Crystal	Space group	Method	Result
HgIn4As4Se	R3m	r²SCAN+rVV10	average phonon frequency 137 cm-1; Debye characteristic temperature from the first moment of the phonon spectrum 264 K; width of the largest phonon bandgap 21 cm-1; zero-point energy 25.6 meV per atom; constant-volume specific heat (Cv, 298 K) 0.229 kJ/(kg K)
Ba3MgGeN4	Pnna	DFT (r2SCAN)	Ba-projected ⟨ωph⟩ 95 cm-1; Mg-projected ⟨ωph⟩ 330 cm-1; Ge-projected ⟨ωph⟩ 251 cm-1; N-projected ⟨ωph⟩ 403 cm-1
Ca5Sb3 (calcium antimonide)	P63/mcm	r²SCAN+rVV10	Ca-projected ⟨ωph⟩ 153 cm-1; Sb-projected ⟨ωph⟩ 100 cm-1
L21 Ni2VGa	-	DFT (r2SCAN)	Ni-projected ⟨ωph⟩ 134 cm-1; V-projected ⟨ωph⟩ 220 cm-1; Ga-projected ⟨ωph⟩ 183 cm-1
RbSn4S8 (rubidium tin sulfide)	C2/m	r²SCAN+rVV10	Rb-projected ⟨ωph⟩ 61 cm-1; Sn-projected ⟨ωph⟩ 130 cm-1; S-projected ⟨ωph⟩ 224 cm-1
YRh2Si2	I4/mmm	DFT (r2SCAN)	Y-projected ⟨ωph⟩ 137 cm-1; Rh-projected ⟨ωph⟩ 183 cm-1; Si-projected ⟨ωph⟩ 330 cm-1
Nd(HCO2)3	R3m	DFT (r2SCAN)	Nd-projected ⟨ωph⟩ 139 cm-1; H-projected ⟨ωph⟩ 1664 cm-1; C-projected ⟨ωph⟩ 913 cm-1; O-projected ⟨ωph⟩ 483 cm-1
Ba2Si	Fm-3m	DFT (r2SCAN)	Ba-projected ⟨ωph⟩ 65 cm-1; Si-projected ⟨ωph⟩ 166 cm-1